{"formula": "AuInI4", "sg": "C2/m", "case": "at 3 GPa", "xc": "PBE+D3(BJ)", "lattice parameter a [Å]": 13.02, "unit-cell edge length b [Å]": 4.118, "c lattice constant [Å]": 7.095, "crystal density [g/cm3]": 7.276, "mean nearest-neighbour distance [Å]": 2.911}
{"formula": "tetragonal Hg3ZnTe4 (mercury zinc telluride)", "sg": "No. 115", "case": "(001)-plane biaxial strain: +2.4%", "xc": "DFT (r2SCAN)", "volume per atom [Å^3/atom]": 34.1}
{"formula": "tetragonal intermetallic MnAu2", "sg": "No. 139", "experiment": "ordered moment = 3 μB (CaC2 type, for Mn)", "xc": "DFT (PBEsol)", "electronic DOS in a window of about ±0.2 eV centered on the Fermi energy [states/eV per atom]": 0.315, "⟨vF⟩ [10⁵ m/s]": 8.032, "spin polarization ratio near the Fermi energy [%]": -1.51, "max. atomic spin moment ms [μB]": 3.782}
{"formula": "rock-salt tantalum monocarbide", "experiment": "bulk modulus = 283 GPa (rock salt, single crystal, from measured single-crystal elastic constants)", "xc": "SCAN", "K0 [GPa]": 349}